Compound  Space group  Case  Method  Remark  Result
In<sub>6</sub>SbPTe<sub>4</sub>  C2/m  -  DFT (PBEsol)  -  mean distance from the P site to its 6 nearest neighbours 2.784 Å
KRbAg2O4  Amm2  -  TASK  doubtful  electron effective mass 2.36 m_e
ordered GaMo<sub>0.5</sub>W<sub>0.5</sub>O<sub>4</sub>F  P-4m2  -0.8% uniaxial deformation along [100]  HSE06 hybrid DFT  -  calculated smallest direct gap 4.952 eV; energy relative to the unstrained cell 0.430 meV/atom; uniaxial stress, positive in tension -1.340 GPa
Ti3Cu2Pd  P4/mmm  -  DFT (PBEsol)  -  lowest optical phonon at the zone centre (negative if imaginary) 85.66 cm⁻¹